Calculated properties

We ran r2SCAN+rVV10 on a C atom (in C11H24N3Zr; bonded to H and 2 C; one of 4 alike) of reacted ZrCp(NMe2)3 (turned into C11H24N3Zr (with H from the slab, on Hf and O)) on hydroxylated (001) surface of monoclinic HfO2 with 7.6 bridging OH groups per nm² (coverage 0.95 × 10¹⁴ cm⁻²) (remark: other products may be lower) and found that its bond length C-H is 1.08 Å, its shortest bond length C-C is 1.38 Å, its longest bond length C-C is 1.45 Å and its height above the adsorbate-free surface's top heavy atom is 1.7 Å.

We ran r2SCAN+rVV10 on a C atom (in C5H5O3Ru; bonded to H, 2 C and Ru; one of 3 alike) of the adsorbed product of the step O-Ru(C5H5)* + O3 → O-Ru(C5H5O3)* (earlier: RuCp2 binds at O-H and loses Cp as CpH) on (101) face of alpha-cristobalite SiO2 carrying 4.9 hydroxyls per square nanometre as single silanols (coverage 0.61 × 10¹⁴ cm⁻²) (remark: the product may have lower forms) and found that its bond length C-H is 1.08 Å, its shortest bond length C-C is 1.42 Å, its longest bond length C-C is 1.51 Å, its bond length C-Ru is 2.14 Å and its height above the adsorbate-free surface's top heavy atom is 2.1 Å.